First-principles data

RaS in Fm-3m by time-dependent r²SCAN -> energy of the dominant peak in the electron energy-loss spectrum from time-dependent DFT 23.2 eV
Sr2CaBN3 in P4/mmm by DFT-HSE06 -> atomic volume 16.6 A^3/atom